With r2SCAN+D4, we obtain for Mg4SbAsN [Cmcm] (remark: doubtful: it includes the strain energy of another functional's geometry) a formation energy referenced to the I4/mmm phases of Mg4Sb2N and Mg4As2N of 19.60 meV atom⁻¹.